Simulation summary

Formula & Case & Method & Remark & Result \\
\hline
Si(100)-2×1 surface saturated with H–Si–Si–OH dimers, all oriented the same way within a row & surface Si atom (bonded to H and 2 Si, and to C of the adsorbate; 1.4 Å below the adsorbate-free surface's top heavy atom) beside reacted benzaldehyde (inserted into a surface Si-Si bond), adsorption density 0.85 nm⁻² & r2SCAN+rVV10 & other products may be lower & length of the Si–H bond 1.49 Å; shortest Si-Si bond distance 2.34 Å; max. Si-Si bond distance 2.36 Å; bond length between surface Si and adsorbate C 1.94 Å \\
uncovered (111) face of CoSi$_2$ with a terminal silicon–cobalt–silicon trilayer & Si atom (in C8H21N2Si; bonded to H and 2 N, and to Co of the surface) of reacted SiH2(NHtBu)2 (split into C8H21N2Si (on Co and Si) and H (on Co and Si)), adsorption density 0.91 nm⁻² & r2SCAN+rVV10 & other products may be lower & length of the Si–H bond 1.48 Å; shortest Si–N bond length 1.71 Å; maximum Si–N bond length 1.89 Å; r(Si_ads–Co_surf) 2.28 Å; height above the topmost non-hydrogen atom of the adsorbate-free surface 1.8 Å \\